1. bismuth scandium telluride (BiScTe3) (C2/c, #15), (010) slab: r²SCAN+D4 surface energy 0.30 J/m²
2. magnesium aluminum tin antimonide (MgAl2SnSb4) (I-4, #82), temperature: 600, bands: hse06, carriers: electrons, doping: 19: r²SCAN's bands fitted to HSE06's (with spin-orbit coupling) E_g of the adopted band structure in HSE06 with spin-orbit interaction 0.69 eV
3. CaMnO3 (Pnma), (121) surface: DFT-r2SCAN ionization potential (IP) 6.36 eV
4. Be2Si7S16 (I-42m), temperature: 300: Boltzmann equation in the hybrid HSE06 mean phonon thermal conductivity at room temperature from Boltzmann transport with the HSE06 hybrid functional 3.76 W/mK, HSE06-BTE phonon thermal conductivity at room temperature, minimised over all directions 2.01 W/mK, ratio of κ_L along the most conductive direction to that along the least conductive at room temperature (Boltzmann transport, HSE06) 3.62, mode-averaged relative phonon linewidth ⟨Γ/ω⟩ (HSE06 + BTE, 300 K) 1.40 %, proportion of lattice thermal conductivity due to interband phonon tunnelling at room temperature (Boltzmann transport, HSE06) 10.24 %